Calculated properties

C10H24Mn2O14 in No. 2 by r2SCAN+rVV10 -> second-order elastic constant C45 -4.4 GPa, second-order elastic constant C46 -3.1 GPa, second-order elastic constant C56 4.3 GPa
CuCaGe2O6 in No. 14 by DFT-r2SCAN -> second-order elastic constant C44 56.7 GPa, second-order elastic constant C55 38.5 GPa, second-order elastic constant C66 58.1 GPa, second-order elastic constant C15 -24.2 GPa, second-order elastic constant C25 9.4 GPa, second-order elastic constant C35 -28.0 GPa
Pd5Ni2La5 in No. 12 by DFT-r2SCAN -> second-order elastic constant C44 18.8 GPa, second-order elastic constant C55 23.8 GPa, second-order elastic constant C66 12.1 GPa, second-order elastic constant C15 9.9 GPa, second-order elastic constant C25 2.8 GPa, second-order elastic constant C35 -2.7 GPa
GdBaCl5 in No. 15 by r2SCAN+rVV10 -> second-order elastic constant C46 4.9 GPa